Q: What does PBEsol ΔSCF on r²SCAN+rVV10 geometries give for a surface Mo atom (bonded to 10 Mo, and to Si of the adsorbate; level with the adsorbate-free surface's top heavy atom) beside reacted SiMeCl3 (split into CH3Si (on Mo) and 3 × Cl (on Mo)) on pristine molybdenum (110) substrate (surface coverage 0.89 nm⁻²) (remark: its lab check passed, but had no case like this; other products may be lower)?
A: The core-level Mo 3d5/2 binding energy (from the Fermi level, calibrated to one measured line) is 227.59 eV and the core-level Mo 3d5/2 binding-energy shift (relative to the substrate's own line) is -0.30 eV.

Q: What does r²SCAN ΔSCF give for a Mo atom (bonded to 1 H at 1.84 Å and 10 Mo at 2.63 to 3.17 Å; bonded to the added H; 2.0 Å into the electrode from the electrode's outer plane) at interstitial H (3.3 Å into the electrode from the electrode's outer plane) in a stack of monoclinic HfO2(010) between Mo(110) electrodes with 5.6 more O per nm² (remark: atoms' shifts narrowly missed their lab check; one small model of the interface)?
A: The core-level Mo 3d5/2 binding energy (from the Fermi level, calibrated to one measured line) is 228.10 eV and the core-level Mo 3d binding-energy shift (relative to the mean line inside the electrode without the defect) is -0.03 eV.

Q: What does HSE06 ΔSCF on r²SCAN+rVV10 geometries give for a Mo atom (bonded to 12 C, and to Si of the surface) of intact adsorbed Mo(C6H6)2 on dried amorphous SiO2, with strained, exposed Si and 1.4 free OH per nm² (coverage 0.69 per nm²) (remark: its lab check passed, but had no case like this; one small patch, and a learned potential made the glass; the surface is metastable, as it has a lower form; its calibration, in a metal, may not carry over; less sure for a transition metal in a compound)?
A: The core-level Mo 3d5/2 binding energy (from the vacuum level of the adsorbate-free surface, calibrated to one measured line) is 234.37 eV.

Q: What does r²SCAN ΔSCF on r²SCAN+rVV10 geometries give for a Mo atom (in Cl2MoO2; bonded to 2 O and 2 Cl, and to 2 F of the surface) of reacted MoO2Cl2 (turned into Cl2FMoO2 (with F from the slab, on F and Sn)) on fluorinated (110) surface of rutile SnO2 with 4.7 terminal and 4.7 bridging F atoms per nm² (surface coverage 0.78 nm⁻²) (remark: its lab check passed, but had no case like this; its calibration, in a metal, may not carry over; other products may be lower; functionals disagree widely; less sure for a transition metal in a compound)?
A: The core-level Mo 3d5/2 binding energy (from the vacuum level of the adsorbate-free surface, calibrated to one measured line) is 239.40 eV.

Task: estimate the HSE06 ΔSCF on r²SCAN+rVV10 geometries result for a Mo atom (in F5Mo; bonded to 5 F, and to O of the surface) of reacted MoF6 (split into F5MoO (with O from the slab, on In) and F (on In)) on clean bixbyite In2O3(111) surface (surface coverage 0.56 nm⁻²) (remark: its lab check passed, but had no case like this; its calibration, in a metal, may not carry over; other products may be lower; less sure, as electrons probably drifted into a level that the hole pulls down; functionals disagree widely; less sure for a transition metal in a compound).
Answer: core-level Mo 3d5/2 binding energy (from the vacuum level of the adsorbate-free surface, calibrated to one measured line) 240.21 eV

Q: What does r²SCAN ΔSCF on r²SCAN+rVV10 geometries give for a Mo atom (bonded to 8 C, and to 4 Co of the surface) of intact adsorbed Mo(C6H6)2 on pristine cobalt (0001) substrate (surface coverage 1.19 nm⁻²) (remark: its lab check passed, but had no case like this; partly dissociated, with a bond stretched by over 18%; its calibration, in a metal, may not carry over; about the mean of a spin-split line; less sure for a transition metal in a compound)?
A: The core-level Mo 3d5/2 binding energy (from the Fermi level, calibrated to one measured line) is 227.78 eV.